Computed values

According to HSE06, the (100) BaBiGePt2 surface in P21/m, #11 (4.8 Å thick film) (remark: doubtful: it includes the strain energy of another functional's geometry) has a specific surface energy of 0.58 J m-2.

At the HSE06 level, the (110) surface of CsUAuTe3 in Cmcm (4.2 Å film) shows a total magnetic moment per atom of 0.33 μB per atom.

According to WC, the neutral phosphorus vacancy (V_P) (site 4 of 8) in ordered Ga0.125Al0.875P in P3m1, #156 (64-atom supercell, referenced to the pure elements) (remark: doubtful: it includes the strain energy of another functional's geometry) has an E_f of 3.96 eV.

According to SCAN, lead at the aluminum position (Pb_Al) in AlHO5S in C2/c, #15 (sublattice concentration 1/4) has a net spin magnetization integrated over the cell of 1 Bohr magnetons and a largest on-site spin moment of 0.273 Bohr magnetons.